First-principles data

Within r²SCAN, Rh3Sn (space group I4/mmm) is found to have an interband ε<sub>2</sub> at 0.5 eV of 64, an interband ε<sub>2</sub> at 0.75 eV of 45, an interband ε<sub>2</sub> at 1 eV of 41, an interband ε<sub>2</sub> at 1.25 eV of 47, an interband ε<sub>2</sub> at 1.5 eV of 43 and an interband ε<sub>2</sub> at 2 eV of 36.